Computed values

amorphous InGaZnO4 cooled from the melt at 270 K/ps, Zn atom (bonded to 4 O; 3.28 Å from the defect) at an O vacancy (charge +2; the missing O was bonded to 3 In and 1 Zn; nearest metals In at 1.8 Å, Zn at 2.2 Å, In at 2.4 Å, In at 2.6 Å and Zn at 3.3 Å) | HSE06 on r2SCAN geometries (remark: such values missed their lab check; a learned potential made the glass; includes a lasting rearrangement of the glass) | quadrupole coupling C_Q of ⁶⁷Zn 16.4 MHz